r2SCAN predicts that an In substitutional on Zn (site 1 of 3) in YbZn₁₁ (I4₁/amd, no. 141) (substitution level 1/22) (remark: doubtful) has an electronic density of states near the Fermi level (within about 0.4 eV) of 0.811 states/eV per atom.
TM gives a neutral Sc-on-Zn antisite in Sc₂NiZn₃ (R3̄m, no. 166) (24-atom supercell) an electronic density of states near the Fermi level (within about 0.4 eV) of 0.809 states/eV per atom.
MS-PBEl gives a neutral Se-on-Te antisite in Sc₂TeSe (P6̄m2, no. 187) (48-atom supercell) an electronic density of states near the Fermi level (within about 0.4 eV) of 0.679 states/eV per atom.
PBEsol predicts that a Nb substitutional on Ru (site 1 of 2) in nine-layer rhombohedral barium ruthenate (substitution level 1/6) has an electronic density of states near the Fermi level (within about 0.4 eV) of 0.513 states/eV per atom.
LDA predicts that AgInSe2 (R-3m) has an electronic density of states near the Fermi level (within about 0.4 eV) of 0.373 states/eV per atom.
SOGGA gives a Lu substitutional on Pd in delta-Pd₂Al₃ (substitution level 1/12) an electronic density of states near the Fermi level (within about 0.4 eV) of 0.246 states/eV per atom.
PBEsol predicts that a Ta substitutional on Ti in TiPt₂Cu (I4/mmm, no. 139) (dopant: Ta, 20%) has an electronic density of states near the Fermi level (within about 0.4 eV) of 0.394 states/eV per atom.
TASK gives Nb₃VN₅ (Cm, no. 8) an electronic density of states near the Fermi level (within about 0.4 eV) of 0.308 states/eV per atom.
PBEsol gives a Ca substitutional on Ba in BaTiBi₃ (P6₃/mmc, no. 194) (substitution level 1/6) an electronic density of states near the Fermi level (within about 0.4 eV) of 0.659 states/eV per atom.
r2SCAN predicts that a neutral Sn-on-Sc antisite in ScNiSn (P6̄2m, no. 189) (27-atom supercell) has an electronic density of states near the Fermi level (within about 0.4 eV) of 0.369 states/eV per atom.
r²SCAN+SOC gives a neutral Ti-site vacancy (5-fold site) in Zr₅Ti₅Ge₆ (Amm2, no. 38) (32-atom supercell) an electronic density of states near the Fermi level (within about 0.4 eV) of 0.585 states/eV per atom.
WC gives TiPdGe (P6̄m2, no. 187) an electronic density of states near the Fermi level (within about 0.4 eV) of 0.632 states/eV per atom.
WC predicts that Ge substituting for Al in Co2AlSi2 (P-3m1) (1 in 9) has an electronic density of states near the Fermi level (within about 0.4 eV) of 0.313 states/eV per atom.
LDA predicts that a neutral Ga-on-Mg antisite (12-fold site) in Mg₆CuGa₂ (P6̄2m, no. 189) (27-atom supercell) has an electronic density of states near the Fermi level (within about 0.4 eV) of 0.378 states/eV per atom.
LDA predicts that a Sb substitutional on Si (site 1 of 6) in PdNi₂Si₃ (P4mm, no. 99) (substitution level 1/24) has an electronic density of states near the Fermi level (within about 0.4 eV) of 0.342 states/eV per atom.
vdW-DF2 gives AuSn₄Sb₅ (Fmmm, no. 69) an electronic density of states near the Fermi level (within about 0.4 eV) of 0.547 states/eV per atom.
HSE06 gives Ta substituting for Ti (next to 1 Ti, 12 V and 3 Zr) in ZrTi3V8 (P3m1) (1 in 9) an electronic density of states near the Fermi level (within about 0.4 eV) of 1.001 states/eV per atom.
LDA predicts that Ca₂Mg₃Ag (P6₃/mmc, no. 194) has an electronic density of states near the Fermi level (within about 0.4 eV) of 0.641 states/eV per atom.
r²SCAN+SOC gives a neutral Si-site vacancy (site 1 of 2) in La₂AgSi₃ (Fmmm, no. 69) (24-atom supercell) an electronic density of states near the Fermi level (within about 0.4 eV) of 0.506 states/eV per atom.
rev-vdW-DF2 predicts that the neutral H interstitial in NbPt₆Sn (P4/mmm, no. 123) (32-atom supercell) has an electronic density of states near the Fermi level (within about 0.4 eV) of 0.614 states/eV per atom.
r²SCAN+SOC gives a neutral Y-site vacancy in YCuSi (P4/nmm, no. 129) (24-atom supercell) an electronic density of states near the Fermi level (within about 0.4 eV) of 0.378 states/eV per atom.
rev-vdW-DF2 gives a neutral Mo-on-W antisite in WMo₇ (P4/mmm, no. 123) (32-atom supercell) an electronic density of states near the Fermi level (within about 0.4 eV) of 0.679 states/eV per atom.
HSE06 predicts that a neutral B vacancy in Ta2Fe6B (Fm-3m) (36-atom cell) has an electronic density of states near the Fermi level (within about 0.4 eV) of 0.668 states/eV per atom, an electron spin polarization in an energy window around EF of -33.88 % and a largest single-site spin moment (m_max) of 2.348 μB.
HSE06 predicts that a neutral La-site vacancy (site 1 of 3) in La₃Ti₄O₁₂ (Amm2, no. 38) (38-atom supercell) has an electronic density of states near the Fermi level (within about 0.4 eV) of 0.325 states/eV per atom.